First-principles data

Crystal & Space group & System & Method & Remark & Isotropic part of the ²⁵Mg hyperfine tensor [MHz] & Anisotropic ²⁵Mg hyperfine coupling constant b (A∥ = a + 2b) [MHz] \\
\hline
α-Al2O3 & R-3c & Mg on Al's site next to N on O's site, charge -1, spin 1/2, about C1 symmetry, nucleus: Mg with 5 O at 1.93 to 2.12 Å and 1 N at 2.18 Å, part of the defect, 2.18 Å from the atom with the most spin & hybrid DFT (HSE06) & the isotropic part lacks core polarization & -3.51 & -1.28 \\
periclase (MgO) & - & B_{Mg}–V_{O} complex, charge 0, spin 1/2, about Cs symmetry, nucleus: Mg with 5 O at 2.05 to 2.13 Å and 1 B at 2.48 Å, 2.48 Å from the atom with the most spin, mean of 2 alike & r²SCAN on HSE06 geometries & the isotropic part lacks core polarization & -8.71 & -0.98 \\
wurtzite AlN & P63mc & Mg on Al's site next to Mg on Al's site, charge +1, spin 3/2, about C1 symmetry, nucleus: Mg with 4 N at 1.97 to 2.13 Å, part of the defect, 2.05 Å from the atom with the most spin & PBEsol on HSE06 geometries & not a gapped ground state in this method; the isotropic part lacks core polarization & 2.82 & -0.43 \\
4H-CSi & P63mc, hexagonal & Mg_{Si}–Si_{C} complex, 4H polytype, charge +3, spin 1/2, on the quasi-cubic site of C and the quasi-cubic site of Si, about Cs symmetry, nucleus: Mg with 3 C at 2.15 to 2.52 Å and 3 Si at 2.37 to 2.39 Å, part of the defect, 2.37 Å from the atom with the most spin & hybrid DFT (HSE06) & the isotropic part lacks core polarization & -5.66 & -4.33 \\